Simulation summary

Ir3Si in P4/mmm
functional: DFT (PBEsol)
mass per unit volume: 18.61 g cm⁻³
average nearest-neighbor distance ⟨d_NN⟩: 2.569 Å
a: 2.767 Å
unit-cell parameter c: 7.047 Å
mean first-shell distance at the Ir site: 2.732 Å
experiment: Ir3Si (SeTl type, I4/mcm): density = 18.52 g/cm³

Ag2BeIBr3 in Cm
functional: DFT (r2SCAN)
mass per unit volume: 4.517 g cm⁻³
average nearest-neighbor distance ⟨d_NN⟩: 2.377 Å
a: 8.733 Å
lattice constant b: 9.131 Å
unit-cell parameter c: 6.806 Å
β angle of the conventional unit cell: 126.8 °

Ga2Al2As3Bi in Fmm2
functional: DFT (r2SCAN)
mass per unit volume: 5.235 g cm⁻³
average nearest-neighbor distance ⟨d_NN⟩: 2.494 Å
a: 8.263 Å
lattice constant b: 8.267 Å
unit-cell parameter c: 11.65 Å
mean distance between the bismuth site and the 4 closest atoms: 2.680 Å

ZnAl2O4 spinel in Fd-3m, -3% biaxial strain in the (110) plane
functional: DFT (r2SCAN)
mass per unit volume: 4.804 g cm⁻³
average nearest-neighbor distance ⟨d_NN⟩: 1.882 Å
shortest Al nearest-neighbour distance: 1.871 Å
largest Al–ligand distance in the first coordination shell: 1.911 Å
ε_zz (z normal to the (110) plane): 2.190 %
experiment: unstrained ZnAl2O4 (gahnite, Fd-3m): density = 4.55 g/cm³ (specific gravity of mineral)

AlAuCsF6 in C2
functional: DFT (r2SCAN)
mass per unit volume: 4.588 g cm⁻³
average nearest-neighbor distance ⟨d_NN⟩: 1.975 Å
a: 5.767 Å
unit-cell parameter c: 6.252 Å
β angle of the conventional unit cell: 91.50 °

MgSrBa in F-43m
functional: DFT (r2SCAN)
mass per unit volume: 2.602 g cm⁻³
average nearest-neighbor distance ⟨d_NN⟩: 3.725 Å
a: 8.601 Å
mean distance between the magnesium site and the 8 closest atoms: 3.725 Å

Sn2In2Cd3MgSr2 in C2
functional: DFT (PBEsol)
mass per unit volume: 6.217 g cm⁻³
average nearest-neighbor distance ⟨d_NN⟩: 2.967 Å
a: 6.577 Å
lattice constant b: 12.42 Å
unit-cell parameter c: 6.565 Å
β angle of the conventional unit cell: 90.02 °

Ga3ZnSr3Si2 in P-62m
functional: DFT (r2SCAN)
mass per unit volume: 4.705 g cm⁻³
average nearest-neighbor distance ⟨d_NN⟩: 2.867 Å
a: 7.287 Å
unit-cell parameter c: 4.556 Å
mean distance between the gallium site and the 12 closest atoms: 3.199 Å

Zn7S5Te2 in R3m
functional: DFT (r2SCAN)
mass per unit volume: 4.708 g cm⁻³
average nearest-neighbor distance ⟨d_NN⟩: 2.369 Å
a: 3.961 Å
unit-cell parameter c: 67.99 Å
mean distance between the zinc site and the 4 closest atoms: 2.431 Å

Ag7Co in I4/mmm
functional: DFT (r2SCAN)
remark: not the ground state
mass per unit volume: 10.12 g cm⁻³
average nearest-neighbor distance ⟨d_NN⟩: 2.835 Å
a: 4.076 Å
unit-cell parameter c: 16.08 Å
mean distance between the silver site and the 12 closest atoms: 2.874 Å

Cu3Au-type Ni3Pt, (110) in-plane biaxial strain of +1%
functional: DFT (r2SCAN)
mass per unit volume: 12.81 g cm⁻³
average nearest-neighbor distance ⟨d_NN⟩: 2.541 Å
shortest Pt nearest-neighbour distance: 2.541 Å
largest Pt–ligand distance in the first coordination shell: 2.587 Å
ε_zz (z normal to the (110) plane): -0.798 %

Cd2ZnSTe2 in I-4m2
functional: DFT (PBEsol)
mass per unit volume: 5.547 g cm⁻³
average nearest-neighbor distance ⟨d_NN⟩: 2.595 Å
a: 4.338 Å
unit-cell parameter c: 18.38 Å
mean distance between the zinc site and the 4 closest atoms: 2.628 Å